Simulation summary

Calculations on orthorhombic Ta3OsRu2Fe3Zn3 in #44 with PBEsol yield an average nearest-neighbor distance around Os (CN = 8) of 2.610 Å.